Simulation summary

diffusion Monte Carlo on cohesion (with LDA's fixed nodes) predicts that Ba₂P₇Cl (space group P2₁/m, no. 11) has a DMC atomization energy per atom of 3.85 eV atom⁻¹.
DFT (r2SCAN) predicts that LiMgPO4 (space group Cmcm) has a shear modulus G of 74.9 GPa and a modulus of elasticity of 185 GPa.
DFT (r2SCAN) gives Fe₅B₆ (space group Cmmm, no. 65) an E_f of -0.2 eV atom⁻¹.
hybrid DFT (HSE06) gives VO2 (space group C2) an E_f of -2.6 eV atom⁻¹. In experiments on V2O4 (monoclinic distorted rutile, P21/c), the formation enthalpy is -341.2 kcal/mol (298.15 K).